| crystal | system | method | remark | ²⁰⁹Bi isotropic hyperfine parameter a [MHz] | anisotropic ²⁰⁹Bi hyperfine constant b (A∥ = a + 2b) [MHz] |
|---|---|---|---|---|---|
| beta-trisilicon tetranitride | substitutional bismuth on the silicon site, charge 0, spin 1/2, about Cs symmetry, nucleus: Bi with 4 N at 2.09 to 2.11 Å, part of the defect, 2.11 Å from the atom with the most spin | DD-PBE0 on HSE06 geometries | this charge is never the stable one; the isotropic part lacks core polarization | 24915 | -38.7 |